Formula, Symmetry, Functional, Result
orthorhombic NiZn2Zr, Cmcm, r2SCAN, ε1 at 633 nm -0.72; imaginary part of the dielectric constant at a wavelength of 633 nm 23
tetragonal Cu2La2Sr, P4/mbm, r2SCAN, electric field gradient (EFG) Vzz at strontium nuclei 4.23 ×10²¹ V/m²; EFG asymmetry parameter η at the Sr site 0.00; Sr quadrupolar coupling constant CQ (absolute value) 31.2 MHz; highest zero-field quadrupole resonance frequency of the Sr nuclei 5.20 MHz; electric field gradient (EFG) Vzz at lanthanum nuclei 5.86 ×10²¹ V/m²; EFG asymmetry parameter η at the La site 0.64
triclinic Ba4MnN4, P-1, r2SCAN, V/N 22.6 A^3/atom
monoclinic Ag4Al2Zn5, P2/m, r2SCAN, mean net atomic charge of Ag from Bader analysis -0.46 e; mean net atomic charge of Zn from Bader analysis 0.05 e; mean net atomic charge of Al from Bader analysis 0.79 e
cubic IrNb6Ni, Pm-3, r2SCAN, E_form -0.28 eV per atom
tetragonal Bi2O6TiZn, P4mm, r2SCAN, me* (DOS) 0.39 m0; conduction band effective density of states Nc at 300 K 6.2e+18 per cm³; energy difference between the first and second conduction bands 0.86 eV; hole eff. mass 0.95 m0; hole DOS effective mass 2.6 m0; effective valence band density of states (300 K) 1.1e+20 per cm³
Ca6RhAg5, Cmmm, r2SCAN, L* (CIELAB colour) 85; CIELAB a* -1; CIELAB b* 7; C* (CIELAB color) 7
orthorhombic AuGe3La2, Fmmm, r2SCAN, ε1 at 633 nm 1.7; imaginary part of the dielectric constant at a wavelength of 633 nm 19